Simulation summary

## Mo2W2V in #166
r2SCAN results
resistivity times mean free path along worst axis: 8.86 ×10⁻¹⁶ Ω m²